Compound & System & Functional & Remark & C 1s core-level shift relative to C bonded to 3 H and N in gas-phase ZrCp(NMe2)3 [eV] \\
\hline
α-cristobalite SiO2(101) with 4.9 single silanols per nm² & C atom (in C7H11NZr; bonded to 3 H and N; one of 2 alike) of the adsorbed product of the step O-Zr(C5H5)(NMe2)2* + H → O-Zr(C5H5)(NMe2)* + HNMe2 (earlier: ZrCp(NMe2)3 binds at O-H and loses NMe2 as HNMe2), coverage 0.61 per nm² & PBEsol ΔSCF on r²SCAN+rVV10 geometries & not checked against measurements; the product may have lower forms & -0.47 \\